| formula | space group | method | ε′(633 nm) | imaginary relative permittivity (2nk) at 633 nm |
|---|---|---|---|---|
| AuIn3Ga3Ge2 | P-62m, no. 189 | r²SCAN | -34 | 34 |
| ScCuIn | P-6m2, no. 187 | r²SCAN | -5.3 | 12 |